Crystal  Case  Method  Remark  lg of the substrate-to-substrate uptake rate ratio, Mo(110) divided by Al2O3, T = 350 °C
bare Mo(110) surface relative to amorphous Al2O3 with 7.2 OH nm⁻²  initial uptake of GaCl3 with no inhibitor, precursor partial pressure 10 Pa  transition-state theory on optB88-vdW//r2SCAN+rVV10 (no better than guessing on published processes)  r2SCAN+rVV10 missed its lab check on sticking probabilities; first steps on ideal surfaces, not a film's selectivity; one patch of a glass that a learned potential made; the slab has a lower form; this approach missed its lab check on selectivity; uptake on Al2O3 may be too high; uptake on Mo(110) may be too high  0.1